DFT results

Cd₅S₃Se₂ (R3m), (112̄0) biaxial strain, ε = -1%
functional: PBEsol
calculated Eg^dir: 0.629 eV

Fe3Sn (P63/mmc), no spin
functional: WC
calculated band gap: 0.0 eV

Sn₂AgAu (P6̄m2)
functional: PET-OMat-S (machine-learned potential)
elastic stiffness coefficient c44: 20.31 GPa

VNb₃C₂ (P3m1)
functional: PBE
ΔHf: -0.5 eV/atom

Ga₂Al₂PSb₃ (Amm2), under an applied pressure of 1.5 GPa
functional: HSE06@PBE
remark: doubtful: the step to a band edge, which was taken from another method's bands, may not hold here
calculated band gap: 0.9 eV

TaNbSiGe (Pmm2)
functional: PBE
electronic density of states near the Fermi level (within about 0.2 eV): 0.416 states/eV per atom

Pb₂ZrTiO₆ (lead zirconate titanate 50/50) (Pmm2), (010) biaxial strain, ε = -1.2%
functional: PBE
average volume per atom: 14 Å3/atom

AuSbO2 (R-3m)
functional: PBE
average volume per atom: 23 Å3/atom

Sn₂GeSi₇ (R3m), (0001) biaxial strain, ε = +1.5%
functional: r²SCAN
calculated band gap: 0.0 eV

CdZnW2O8 (P2)
functional: PBE
lowest q = 0 optical phonon frequency ν_opt (minus sign if imaginary): 63.93 cm⁻¹

SrSnNbTiO6 (F-43m), -1.5% biaxial strain in the (001) plane
functional: PBE
calculated band gap: 0.0 eV

Ga₃InSe₃S (P3m1)
functional: PET-OMat-S+D3(BJ) (machine-learned potential)
elastic stiffness coefficient c44: 9.24 GPa

L12 Rh₃Hf
functional: r²SCAN
unit cell dimension a: 3.913 Å
ρ_calc: 13.51 g/cc
average nearest-neighbor distance ⟨dNN⟩: 2.767 Å
d_min(Hf–first shell): 2.767 Å
maximum first-shell bond length around hafnium: 2.767 Å
expt.: a = 3.916 Å (Cu3Au type)

Nb₂O₅ (niobia) (Pmmn)
functional: HSE06@PBE
calculated Eg^dir: 5.062 eV
expt.: Nb2O5 (orthorhombic, Pbam): band gap = 3.5 eV

NiW₂ (Fm3̄m)
functional: PBEsol
electronic density of states near the Fermi level (within about 0.2 eV): 1.259 states/eV per atom
avg. Fermi velocity vF: 3.877 10⁵ m/s

GeSSe (Cc), -2% [001] uniaxial strain
functional: PBEsol
average volume per atom: 25 Å3/atom